We ran rev-vdW-DF2 on ZnCTe₂ (space group R3m, #160) (lattice fixed to that of HgCTe₂) and found that its mean NN distance is 2.246 Å and its mean first-shell distance at the Zn site is 2.006 Å.

We ran PBEsol on Ga₂InAsSb₂ (space group I4̄m2, #119) (sheared by +3% between the [001] and [110] axes) and found that its mean NN distance is 2.820 Å, its shortest Sb nearest-neighbour distance is 2.849 Å and its longest Sb bond length in the first coordination shell is 3.043 Å.